Computed values

Calculations on gaseous MnCp(C2Me2)(CO)⁻ (quartet, anion of: (2-butyne)(carbonyl)(cyclopentadienyl)manganese) with ωB97X-D3(BJ) (remark: a ground state's spin is unsure) yield a Hirshfeld atomic charge of Mn of 0.16 e, a sum of Hirshfeld atomic charges over the C5H5 ligand of -0.51 e, a Hirshfeld charge on the 2-butyne ligand of -0.38 e, a Hirshfeld charge on the CO ligand of -0.27 e, a spin population (Hirshfeld) of the manganese atom of 3.19 and a Hirshfeld spin population of the cyclopentadienyl (Cp) group of 0.18.